First-principles data

Within BEEF-vdW, the (10-10) facet of barium nickel germanide (BaNi$_{2}$Ge) [P6$_{3}$/mmc] (10.7 Å film) (remark: doubtful) is found to have an average DOS within approximately ±0.2 eV of the Fermi level of 0.760 states/eV per atom.